DFT results

r2SCAN+rVV10 predicts that AlInSeTe$_{2}$ monolayer (α-In$_{2}$Se$_{3}$ type, Te-Al-Se-In-Te bottom to top) (the polar form is the one with its fourfold metal below, uniform polarization reversal at fixed lattice, at the transition state) (remark: not checked against measurements) has a longest In–Te bond length (4-fold coordinated In) of 2.82 Å.